Calculated properties

Compound  System  Theory  Remark  Result
hydroxylated α-Al<sub>2</sub>O<sub>3</sub>(0001) surface with 15.3 bridging OH groups per nm²  band of the Al-O stretch of OH bonded to two Al (mixed with the motion of the slab's own bonds; one mode per cell) at the reacting site after the step O-H* + SiMe3Cl → O-SiMe3* + HCl, 1.4 nm² supercell  HSE06-D3(BJ)  not checked against measurements; the product may have lower forms; less sure, as it couples to atoms that were held  IR intensity per cell with the field normal to the surface 4.1 km/mol
gaseous Hf(tBu)4  -  PBE0-D3(BJ)  -  μ 0.00 D; energy of the highest occupied molecular orbital -6.29 eV; calculated energy difference between the LUMO and the HOMO 5.76 eV; zero-point correction 1257.5 kJ/mol; S°(298 K) 705 J/(mol K); wavenumber of the strongest IR-active mode in the harmonic approximation 2983 1/cm
isolated system of one neutral hydrogen atom and one neutral gold atom  head-on approach along the lowest potential curve found, at the stated c.m. energy  scalar-relativistic r2SCAN  not checked against measurements  internuclear separation at closest approach for E = 1000 eV 0.2261 Å; internuclear separation at closest approach for E = 3000 eV 0.132 Å
bare CoSi2(111), ending in a Si-Co-Si trilayer  Zn atom (in C2H5Zn; bonded to C, and to 3 Si and 2 Co of the surface) of reacted ZnEt2 (split into C2H5Zn (on Co and Si) and C2H5 (on Si)), coverage 0.91 per nm²  r2SCAN ΔSCF on r2SCAN+rVV10 geometries  not checked against measurements; other products may be lower  core-level Zn 2p3/2 binding-energy shift (relative to Zn bonded to 2 C in gaseous ZnEt2, after adding the adsorbate-free surface's work function) -2.31 eV; initial-state part of the Zn 2p3/2 shift (relative to Zn bonded to 2 C in gaseous ZnEt2, after adding the adsorbate-free surface's work function) 1.02 eV; final-state (screening) part of the Zn 2p3/2 shift (relative to Zn bonded to 2 C in gaseous ZnEt2, after adding the adsorbate-free surface's work function) -3.33 eV